{"formula": "ecandrewsite (zinc metatitanate)", "xc": "DFT (PBEsol)", "reciprocal of the direction-averaged inverse hole effective mass [mₑ]": 1.424}
{"formula": "GaIn2P3", "sg": "I-4m2", "case": "(110) biaxial strain, ε = -1%", "xc": "TASK", "reciprocal of the direction-averaged inverse hole effective mass [mₑ]": 0.237}
{"formula": "Al5InPAs5", "sg": "Cm", "xc": "DFT-LDA", "remark": "doubtful", "reciprocal of the direction-averaged inverse hole effective mass [mₑ]": 0.226}
{"formula": "Mg2Zn5O7", "sg": "R3m", "xc": "vdW-DF-cx", "reciprocal of the direction-averaged inverse hole effective mass [mₑ]": 0.806}
{"formula": "PbGeO2", "sg": "Cm", "xc": "rev-vdW-DF2", "remark": "doubtful", "reciprocal of the direction-averaged inverse hole effective mass [mₑ]": 2.242}
{"formula": "CdPbO2", "sg": "P4mm", "case": "at 1.5 GPa", "xc": "rev-vdW-DF2", "remark": "doubtful", "reciprocal of the direction-averaged inverse hole effective mass [mₑ]": 0.647}
{"formula": "MgSrOS", "sg": "R3m", "xc": "DFT (PBEsol)", "reciprocal of the direction-averaged inverse hole effective mass [mₑ]": 0.616}
{"formula": "ordered Sc0.25Ga0.25Al0.5N", "sg": "Cm", "case": "at a pressure of 10 GPa", "xc": "MS2", "reciprocal of the direction-averaged inverse hole effective mass [mₑ]": 2.101}
{"formula": "Hf3Si3N8", "sg": "C2", "xc": "r2SCAN meta-GGA", "remark": "doubtful", "reciprocal of the direction-averaged inverse hole effective mass [mₑ]": 3.549}
{"formula": "W3S5Se", "case": "two-dimensional (2D) nanosheet", "xc": "GFN1-xTB (tight binding)", "reciprocal of the direction-averaged inverse hole effective mass [mₑ]": 0.704}
{"formula": "ordered Ge0.25Si0.75O2", "sg": "C2/m", "case": "(100) biaxial strain, ε = +2%", "xc": "DFT (PBE)", "reciprocal of the direction-averaged inverse hole effective mass [mₑ]": 1.305}
{"formula": "Cd3SSe2", "sg": "R3", "case": "(0001) biaxial strain, ε = +3%", "xc": "r2SCAN meta-GGA", "reciprocal of the direction-averaged inverse hole effective mass [mₑ]": 0.294, "strain-induced change in total energy [meV atom⁻¹]": 12.05, "average in-plane stress (tensile positive) [GPa]": 2.417}
{"formula": "potassium disilicate", "sg": "I4_1/a", "xc": "DFT (PBEsol)", "remark": "doubtful", "reciprocal of the direction-averaged inverse hole effective mass [mₑ]": 5.608}
{"formula": "ilmenite CdSnO3", "sg": "R-3", "case": "-1.5% biaxial strain in the (0001) plane", "xc": "DFT (PBEsol)", "remark": "doubtful", "reciprocal of the direction-averaged inverse hole effective mass [mₑ]": 2.340}
{"formula": "strontium aluminum niobate", "sg": "P4/mmm", "xc": "DFT (PBEsol)", "remark": "doubtful", "reciprocal of the direction-averaged inverse hole effective mass [mₑ]": 1.239}
{"formula": "ordered W0.5Mo0.5Se2", "case": "two-dimensional (2D) nanosheet", "xc": "DFT (PBE)", "reciprocal of the direction-averaged inverse hole effective mass [mₑ]": 0.542}